DFT results

Ru(0001), with a quarter layer of O in hcp hollows (2×2), band of the umbrella of CH3 bonded to Ru (one mode per cell) at the reacting site after the step Pt(MeCp)Me3 → Pt(MeCp)Me2* + Me*, 1.0 nm² cell
functional: PBEsol
remark: not checked against measurements; the product may have lower forms
absolute IR intensity A per cell (E-field perpendicular to the surface): 1.0 km/mol

initially clean Cu(100) with 7.9 Cl atoms added per nm², recoil ejection of CuCl from the surface, collective kick of the CuCl unit (shared ligands in) along the surface normal, outward, 8 Cu–Cu, 1 Cu–Cl and 3 Cl–Cu bonds to the surface, Cu at −1.66 Å relative to the highest atom, 1.01 nm² cell, 0 K
functional: RPBE on r2SCAN geometries
remark: the same calculation in r2SCAN missed its lab check on differences between elements' cohesive energies
frozen-geometry removal energy E_rem of neutral CuCl: 2.77 eV

aqueous cleavage of the Si-O bond of Si(OH)2-O in the ring Si(OH)2O(SiH2O)3 (a cluster model of SiO2) by HF with H3PO4, with 3 extra water molecules treated explicitly, 1 mol L⁻¹ preassembled etchant, via an associative pathway
functional: r2SCAN-D4/SMD//B3LYP-D4
remark: this method missed its lab check; in ωB97M-V/SMD it lies below a neighboring minimum, so is no barrier from that side
Gibbs free energy ΔG at 25 °C of the second transition state, in which the Si–O bond breaks and H is transferred, referenced to infinitely separated reactants: 37.5 kJ mol⁻¹

zinc-blende BP (F-43m), Li on B's site
functional: r2SCAN
remark: the spin is unsure
number of unpaired electrons (q = +1): 1
number of unpaired electrons (q = -1): 1
number of unpaired electrons (q = -2): 0.0
on-site magnetic moment of Li in the +1 charge state, integrated over the PAW sphere: 0.02 μ_B
on-site magnetic moment of Li in the -1 charge state, integrated over the PAW sphere: 0.06 μ_B

α-Al2O3 with a hydroxylated (0001) facet carrying terminal OH at 5.1 nm⁻² and bridged OH at 5.1 nm⁻², surface Al atom (bonded to 3 O, and to Cl of the adsorbate; 1.7 Å below the adsorbate-free surface's top heavy atom) beside reacted SiMe3Cl (split into C3H9Si (on O) and Cl (on Al)), coverage 0.73 × 10¹⁴ cm⁻²
functional: r2SCAN+rVV10
remark: other products may be lower
Al-O bond length (min): 1.73 Å
largest bond length d(Al–O): 1.82 Å
aluminum–chlorine bond distance to the adsorbate: 2.13 Å

Al(C2H5)3Cl/D0_23-ZrAl3(110) (Al-terminated)
functional: rev-vdW-DF2
shortest interfacial C–Al bond, adsorbate C to surface Al: 2.45 Å
shortest interfacial Cl–Al bond, adsorbate Cl to surface Al: 2.35 Å
longest Al-C bond length in the adsorbate: 2.04 Å
r_max(C–C), adsorbate-internal bonds: 1.54 Å
Al–Cl bond distance in the adsorbate: 2.38 Å

Cu2O(111) (clean surface), Al atom (in CH3AlCl; bonded to C and Cl, and to 2 O of the surface) of reacted AlMe2Cl (split into CH3AlCl (on Cu and O) and CH3O (with O from the slab, with no bond to the surface)), coverage 0.81 × 10¹⁴ cm⁻²
functional: HSE06 ΔSCF on r2SCAN+rVV10 geometries
remark: its lab check passed, but had no case like this; another termination may be more stable; the surface is metastable, as it has a lower form; its calibration, in a metal, may not carry over; other products may be lower
Al 2p3/2 BE (vs. E_vac of the adsorbate-free surface, one-point calibration to experiment): 79.41 eV

amorphous InGaZnO_x (In/Ga/Zn molar ratio 1/2/1), O atom (bonded to 1 In and 2 Ga at 1.81 to 2.35 Å), pristine, quenched model 5
functional: HSE06 on r2SCAN geometries
remark: such values missed their lab check; a learned potential made the glass; the sign means little, as η is near 1
¹⁷O quadrupole coupling constant (C_Q): -5.16 MHz

near-interface oxygen vacancy in a-La2O3/a-HfO2, 3.2 Å from interface 2 in a-HfO2, coordinated by 3 Hf
functional: HSE06
remark: one site in one model; shallow levels aren't counted; a lower structure may be missing
thermodynamically stable charge state with EF at the valence band maximum of amorphous La2O3: 2 e
stable charge state at the CBM of amorphous La2O3: -2 e

wurtzite ZnO, complex of a Si dopant on a Zn site and an interstitial H atom, μ_tot(q = +2) = 1 μB, μ_tot(q = +1) = 0 μB
functional: DD-r2SCAN
remark: one charge is never the lowest (negative U); the pair isn't bound at some charges; such values missed their lab check
vertical emission energy for radiative electron capture at charge state +2: 0.40 eV
Franck-Condon photoionization energy for electron release from charge +1: 3.28 eV
vertical transition energy for radiative hole capture, initial charge state +1: 0.07 eV
vertical valence-band-to-defect transition energy, initial charge +2: 2.95 eV

ScF3(100) (6-fold coordinated site), reaction Sc(HCOO)3* → Sc vacancy + Sc(HCOO)3(g) at a top Sc atom (originally bonded to 6 F), 1.62 nm² surface cell
functional: HSE06-D3(BJ)//r2SCAN+rVV10
remark: not checked against measurements; a state may be metastable; includes a rearrangement of the surface; the vacancy's form may be peculiar to r2SCAN+rVV10
desorption energy (E_des) of the etch product: 5.39 eV

zinc blende CdS, Br dopant on a S site, at the chemical-potential limit giving the lowest formation energy, Δμ(Br) = -1.6 eV, Δμ(S) = -1.61 eV (elemental references)
functional: r2SCAN with HSE06 band edges + a hydrogenic model with r2SCAN's band mass
remark: not checked against measurements
energy of formation for net charge 0 with the electron chemical potential at the VBM: 0.58 eV